Simulation summary

Within r2SCAN meta-GGA, HfNi9Al2 [P4/mmm] is found to have a magnetization of 0.14 T and a P(E_F) of -73 %.
Within r2SCAN meta-GGA, KEuO₂ [P6₃/mmc] is found to have a magnetization of 1.04 T.
Na₅CrBr₈ [Cmmm] was studied in r²SCAN+U+rVV10, where its magnetization equals 0.090 T.
Within r²SCAN+rVV10, C₁₂H₂₀N₁₄Ni [P1̄] is found to have a magnetization of 0.060 T.
Rb₂Pu(BO₃)₂ [R3̄m] was studied in r2SCAN meta-GGA, where its magnetization equals 0.28 T.
Li3Y2USe6 [C2/m] was studied in r2SCAN meta-GGA, where its magnetization equals 0.12 T.
Within r²SCAN+rVV10, CsIn2NpI6 [R3] is found to have a magnetization of 0.097 T.
La5GeSi2 [I4/mcm] was studied in r2SCAN meta-GGA, where its magnetization equals 0.049 T and its P(E_F) equals 48 %.